DFT results

Calculations on Al2MgSe2S2 (R-3m) with r2SCAN yield an ion-clamped dielectric constant (r²SCAN) of 4.86.
With r2SCAN, we obtain for BiSrO2Br (Cmcm) an ion-clamped dielectric constant (r²SCAN) of 4.17.
Calculations on AlNaCs2H6 (Fm-3m) with r2SCAN yield an ion-clamped dielectric constant (r²SCAN) of 3.45.
Calculations on orthorhombic ZrCaO3 (Pnma) with r2SCAN yield an ion-clamped dielectric constant (r²SCAN) of 4.27.
With r2SCAN, we obtain for rhombohedral perovskite GaLaO3 an ion-clamped dielectric constant (r²SCAN) of 4.65.
With r2SCAN, we obtain for Ba4KSb3O (I4/mcm) an ion-clamped dielectric constant (r²SCAN) of 6.96.
With r2SCAN, we obtain for CsAsO2 (Cc) an ion-clamped dielectric constant (r²SCAN) of 3.19.